Simulation summary

| crystal | symmetry | case | theory | remark | result |
|---|---|---|---|---|---|
| ZrReSe4 | C2/m | - | DFT (r2SCAN) | - | density of electronic states g(E) within roughly 0.4 eV on either side of the Fermi level 0.450 states/eV per atom |
| Ba3Ta2O7 | I4/mmm | Nb substituting for Ta, 12.5% Nb | hybrid DFT (HSE06) | - | density of electronic states g(E) within roughly 0.4 eV on either side of the Fermi level 0.201 states/eV per atom |
| Zr2NbMo3N6 | P312 | - | TPSS | - | density of electronic states g(E) within roughly 0.4 eV on either side of the Fermi level 0.389 states/eV per atom |
| AgIn4SbSe8 | R3m | - | hybrid DFT (HSE06) | - | density of electronic states g(E) within roughly 0.4 eV on either side of the Fermi level 0.110 states/eV per atom |
| L12 TiPd3 | - | sodium dopant on a titanium site (Na_Ti), 11.1% Na | DFT (PBEsol) | doubtful: the average over energy may be far from the value at the Fermi level itself, and can even change the other way | density of electronic states g(E) within roughly 0.4 eV on either side of the Fermi level 0.419 states/eV per atom |
| Ba2PdAu3Zn4 | P-4m2 | - | r2SCAN+SOC | - | density of electronic states g(E) within roughly 0.4 eV on either side of the Fermi level 0.434 states/eV per atom |
| Ru3PtNi3Ge4 | P3m1 | neutral nickel vacancy (V_Ni) (site 3 of 3), 33-atom cell | BEEF-vdW | - | density of electronic states g(E) within roughly 0.4 eV on either side of the Fermi level 0.757 states/eV per atom |
| Sr2RhPtN | P4/mmm | - | DFT (PBEsol) | - | density of electronic states g(E) within roughly 0.4 eV on either side of the Fermi level 0.412 states/eV per atom |
| Sr2Zn3InAl4 | P-4m2 | neutral Al vacancy (site 1 of 3), 30-atom cell | DFT (PBEsol) | - | density of electronic states g(E) within roughly 0.4 eV on either side of the Fermi level 0.385 states/eV per atom |
| AuInSn | Cm | cadmium dopant on an indium site (Cd_In) (site 2 of 4), 1 in 12 | DFT (r2SCAN) | - | density of electronic states g(E) within roughly 0.4 eV on either side of the Fermi level 0.352 states/eV per atom |
| La4Ag6CuNi | Fmm2 | - | LAK | - | density of electronic states g(E) within roughly 0.4 eV on either side of the Fermi level 0.691 states/eV per atom |
| CoNi6Sb | P4/mmm | neutral nickel vacancy (V_Ni) (next to 4 Co and 8 Ni), 32-atom cell | DFT (PBEsol) | - | density of electronic states g(E) within roughly 0.4 eV on either side of the Fermi level 1.164 states/eV per atom; electron spin polarization in an energy window around EF -53.17 %; net spin magnetization integrated over the cell 16.25 μ_B; largest single-site spin moment (m_max) 1.882 μ_B |
| TiNi2CuAl2 | Amm2 | neutral Al vacancy (next to 4 Al, 2 Cu, 6 Ni and 2 Ti), 24-atom cell | DFT (LDA) | - | density of electronic states g(E) within roughly 0.4 eV on either side of the Fermi level 0.658 states/eV per atom |
| Ba3Cu3Si2 | R-3m | - | r2SCAN+SOC | - | density of electronic states g(E) within roughly 0.4 eV on either side of the Fermi level 0.377 states/eV per atom |
| TaIr3Si2 | P4/mmm | - | DFT (LDA) | - | density of electronic states g(E) within roughly 0.4 eV on either side of the Fermi level 0.488 states/eV per atom |
| CoTe (cobalt(II) telluride) | P4/nmm | - | HSE12s | doubtful: the cells may be in different spin or electronic states, so their differences needn't come from the stated change | density of electronic states g(E) within roughly 0.4 eV on either side of the Fermi level 0.602 states/eV per atom |
| Hf3TiN4 | P4/mmm | oxygen dopant on a nitrogen site (O_N) (next to 2 Hf and 4 Ti), 1 in 16 | HSEsol | - | density of electronic states g(E) within roughly 0.4 eV on either side of the Fermi level 0.286 states/eV per atom |
| Au3In3Sn | R-3 | germanium dopant on a tin site (Ge_Sn), 1 in 4 | DFT (r2SCAN) | - | density of electronic states g(E) within roughly 0.4 eV on either side of the Fermi level 0.369 states/eV per atom |
| ErS (erbium monosulfide) | Fm-3m | lanthanum dopant on an erbium site (La_Er), 1 in 16 | DFT (PBEsol) | not the ground state; doubtful | density of electronic states g(E) within roughly 0.4 eV on either side of the Fermi level 2.607 states/eV per atom; net spin magnetization integrated over the cell 34.25 μ_B |
| Sn3Ge2Si7 | Cm | arsenic dopant on a germanium site (As_Ge) (next to 4 Si), 1 in 6 | hybrid DFT (HSE06) | - | density of electronic states g(E) within roughly 0.4 eV on either side of the Fermi level 0.167 states/eV per atom |
| LaNiN | P4_2/mmc | - | hybrid DFT (HSE06) | - | density of electronic states g(E) within roughly 0.4 eV on either side of the Fermi level 0.169 states/eV per atom; arithmetic mean of the Voigt and Reuss shear moduli 50.43 GPa; Hill-averaged Young's modulus 134.0 GPa; elastic stiffness constant C11 261.3 GPa; elastic stiffness constant C12 79.83 GPa; elastic stiffness constant C13 70.73 GPa |
| Zr2RuZn3 | R-3m | - | DFT (LDA) | - | density of electronic states g(E) within roughly 0.4 eV on either side of the Fermi level 0.896 states/eV per atom |
| Sr3Mg3Ga8 | C2/m | - | DFT (r2SCAN) | - | density of electronic states g(E) within roughly 0.4 eV on either side of the Fermi level 0.282 states/eV per atom |
| VSe5 | - | niobium dopant on a vanadium site (Nb_V) in a sheet, 1 in 6 | r2SCAN+D3(BJ) | doubtful | density of electronic states g(E) within roughly 0.4 eV on either side of the Fermi level 0.214 states/eV per atom |
| TiNH | P4/nmm | - | DFT (PBEsol) | - | density of electronic states g(E) within roughly 0.4 eV on either side of the Fermi level 0.254 states/eV per atom |
| ZrNiCuAl | P-6m2 | sodium dopant on a zirconium site (Na_Zr) (8-fold site), 1 in 8 | BEEF-vdW | - | density of electronic states g(E) within roughly 0.4 eV on either side of the Fermi level 0.601 states/eV per atom |
| GeSi3C3Sn | P1 | - | hybrid DFT (HSE06) | - | density of electronic states g(E) within roughly 0.4 eV on either side of the Fermi level 0.097 states/eV per atom |
| Ti3VCN3 | R3m | - | hybrid DFT (HSE06) | - | density of electronic states g(E) within roughly 0.4 eV on either side of the Fermi level 0.321 states/eV per atom |
| WP2 (tungsten diphosphide) | C2/m | - | DFT (r2SCAN) | - | density of electronic states g(E) within roughly 0.4 eV on either side of the Fermi level 0.297 states/eV per atom |
| TaWSe4 | Pmma | - | rev-vdW-DF2 | - | density of electronic states g(E) within roughly 0.4 eV on either side of the Fermi level 0.497 states/eV per atom |
| Hf3Ge | P1 | Si substituting for Ge, 1 in 8 | DFT (PBEsol) | - | density of electronic states g(E) within roughly 0.4 eV on either side of the Fermi level 0.861 states/eV per atom |
| YMn2Al2C | P4/mmm | neutral Al vacancy, 24-atom cell | hybrid DFT (HSE06) | - | density of electronic states g(E) within roughly 0.4 eV on either side of the Fermi level 0.288 states/eV per atom; electron spin polarization in an energy window around EF 9.37 %; net spin magnetization integrated over the cell 22.71 μ_B; largest single-site spin moment (m_max) 3.095 μ_B |